Computed values

r2SCAN gives LuYO2(O2) (space group Cm, No. 8) a slope of ω(P) for the highest-energy phonon of 4.1 cm-1/GPa, a Grueneisen coefficient of the highest-lying vibrational mode of 0.75, a minimum mode Grüneisen parameter for frequencies at or above 50 cm-1 of 0.75 and a bulk modulus of 164 GPa.

HSE06 gives Cu3O2(AsO4) (space group Cmc21) an electronic dielectric constant of 4.35, a refractive index of 2.09, a birefringence magnitude of 0.466, a reflectivity below the band gap of 0.124 and an electronic polarizability of 15.3 Å³ per formula unit.

r2SCAN gives LiGdCl4 (space group I41/a) a root-mean-square displacement of Li along one axis at 298 K of 0.155 angstrom, a root-mean-square displacement of Gd along one axis at 298 K of 0.108 angstrom and a root-mean-square displacement of Cl along one axis at 298 K of 0.135 angstrom.

HSE06 gives DyPtSb (space group F-43m, No. 216) an electronic dielectric constant of 15.7, a refractive index of 3.97, a birefringence magnitude of 0.000, a reflectivity below the band gap of 0.357 and an electronic polarizability of 14.0 Å³ per formula unit.